titanium nitride (Fm$\bar{3}$m, no. 225), Co on Ti's site at the coherent twin boundary through the cations on (111); DFT-r2SCAN (remark: not checked against measurements); E$_{seg}$ at the site nearest the fault plane, negative for binding: 0.484 eV; E$_{seg}$ at the most stable site near the fault, negative for binding: 0.055 eV; Δγ per 1% of sites (dilute random solution estimate): 11.5 mJ/m²